compound, symmetry, system, method, remark, result
"Al2O3(0001) (α phase, clean surface)", -, "surface Al atom (bonded to 3 O, and to O of the adsorbate; 0.3 Å above the adsorbate-free surface's top heavy atom) beside intact adsorbed EtCOOH, at a coverage of 0.73/nm²", r²SCAN on r²SCAN+rVV10 geometries, "at best metastable, as a reacted form is lower", initial-state Bader charge of Al (no core hole) 2.48 e; atoms-in-molecules (AIM) charge on Al with the core vacancy present and its charge counted 2.99 e
MgCl2(10-14) facet, -, "top Mg atom (originally bonded to 5 Cl) carrying 1 HCOO (the surface has 1 Cl fewer), lateral cell area of 1.56 nm²", r²SCAN+rVV10, -, "atomic charge of Mg from Bader analysis 1.74 e; total Bader charge on the ligands -0.91 e; distance the Mg atom is displaced outwards -0.15 Å; shortest Mg-surface bond distance, d_min 2.37 Å; residual coordination number of the Mg atom to the surface 4"
gaseous ZrF(NMe2)3, -, -, PBE0-D3(BJ), -, central-atom-to-ligand Zr-F distance 1.947 Å; central-atom-to-ligand Zr-N distance 2.033 Å; intrinsic atomic orbital charge on the central Zr 1.50 e; atoms-in-molecules (AIM) charge of the central Zr atom 2.46 e
the first intermediate in the aqueous oxidation of the Ge-Si bond of Ge(SiH3)(OH)2-SiH3 (a cluster model of SiGe) by H2O2, -, "2 further explicit waters, etchant at 1 mol/L, multistep oxidation; at this point: with the bond whole", ωB97M-V/SMD//B3LYP-D4, -, Ge-Si Wiberg bond order (bond to the leaving group) 0.86; IAO charge on the central Ge atom 0.78 e; IAO charge on the leaving Si 0.58 e
gas-phase dissociative electron attachment e⁻ + n-C6H14 → CH3CHCH2CH2CH2CH3⁻ + H, -, parent molecule: hexane, CCSD(T)//ωB97X-D3(BJ), not checked against measurements, 0 K thermochemical threshold energy 4.25 eV
amorphous In-Ga-Zn oxide (In:Ga:Zn = 2:1:2), -, "Zn atom (bonded to 4 O and 1 H; to 4 O without the defect; 1.94 Å from the defect) at interstitial H (charge -1; as H on metal; nearest metals Zn at 1.5 Å, Zn at 1.9 Å, Zn at 2.3 Å, In at 2.7 Å and Zn at 3.3 Å)", LAK on r²SCAN geometries, such values missed their lab check; a learned potential made the glass; usually not the lowest form at this charge; includes a lasting rearrangement of the glass, QCC C_Q for Zn-67 -18.3 MHz
an O vacancy near the interface of HfO2/SiO2 on Si0.75Ge0.25(001) strained to Si, -, "0.1 Å into the amorphous SiO2 from interface 1, the upper (001) face of Si0.75Ge0.25 against SiO2", r²SCAN, one site in one model; shallow levels aren't counted, stable charge state q for E_F anywhere in the Si0.75Ge0.25 band gap 0.00 e
gas-phase reaction Ru(C2H5)Cp(CO)2 → RuCp(CO)2 + C2H5, -, -, a collision-limit estimate on ωB97M-V//PBE0-D3(BJ) with Lindemann falloff, not checked against measurements, "log k upper limit (base 10, k in s⁻¹) at 300 °C and 100 Pa N2 0.3"
rutile TiO2–SiO2 with (100) superlattice ordering, -, "periodic 3/3 stack of cation planes, vanishing stress tensor, sp. gr. P2/m", r²SCAN+rVV10, not checked against measurements, effective coordination number of Si 6; greatest distance of any Si atom from its ideal site 0.21 Å; greatest distance of any O atom from its ideal site 0.28 Å
electron-impact ion-pair formation from gas-phase GeBr3 giving GeBr2⁺ and Br⁻, -, -, PBE0-D3(BJ)//ωB97X-D3(BJ), not checked against measurements, 0 K thermochemical threshold energy 7.88 eV
TiSi, Pnma, "(110) surface, outer planes as cut: Ti/Ti/Si/Si at depths of 0.0/0.5/0.9/1.2 Å, axes: 6.5 × 3.6 × 5.0 Å", r²SCAN+rVV10//rev-vdW-DF2, not checked against measurements, E_surf (at mid-range chemical potentials) 2.61 J/m2
one Cu atom on free-standing graphene with a divacancy whose 4 rim atoms are alternately substituted by N and O, -, at its adsorption site, r²SCAN+rVV10, this method missed its lab check, atom-to-midplane distance of the sheet 0.46 Å
perovskite CaTiO3 with 1 Al and 1 Ta both substituting for Ti per 8 formula units, -, "lowest-energy arrangement identified, zero stress, space group P-1", DD-PBE0 on r²SCAN+rVV10 geometries, not checked against measurements, calculated E_g 3.90 eV
YF3(010) facet, -, "reaction Y* + 3 F* + 2 pyridine(g) → Y vacancy + YF3(py)2(g) (py = pyridine) at a top Y atom (originally bonded to 8 F), lateral cell area of 1.66 nm²", ωB97M-V//r²SCAN+rVV10, not checked against measurements, net reaction energy per atom removed 4.09 eV
F⁺ fragment ion production via e⁻ + CF3CHFCHF2 → CHF2CHCF3 + F⁺ + 2e⁻ in the gas phase, -, "parent molecule: 1,1,1,2,3,3-hexafluoropropane", B2GP-PLYP-D3(BJ)//ωB97X-D3(BJ), this method's mean absolute error is over its lab check's limit, 0 K thermochemical threshold energy 21.95 eV
MoF6 on a single free h-BN sheet, -, "molecular adsorbate, areal density 0.74 nm⁻²", RPBE-D3//r²SCAN+rVV10, not checked against measurements, binding energy to the surface (negative if bound) -0.27 eV